Computed values

r2SCAN+rVV10 predicts that an isolated Zr adatom on Mo(211) (remark: the program warned about an electronic state; the slab's magnetism may be an artefact) has an energy change on exchange with a surface atom of 0.047 eV. r2SCAN+rVV10 predicts that a single Ru adatom on the Cu(100) surface alloy with 25 at.% Sn in the outermost layer (remark: a lower site may have been missed; the adatom is metastable, as it's lower once it enters or rearranges the surface; the adatom is partly embedded, or the surface buckles under it; the added element's arrangement is assumed) has an energy change on exchange with a surface atom of -0.879 eV.